Pd2HfGa (Fm-3m) by vdW-DF-cx => lattice constant a 6.349 Å
cubic ytterbium titanate (Fd-3m) by revPBE+D3 => isotropic shear modulus 96.7 GPa, isotropic Young's modulus 246 GPa, isotropic Poisson's ratio 0.270, elastic constant C11 319 GPa, elastic constant C12 108 GPa, elastic constant C13 108 GPa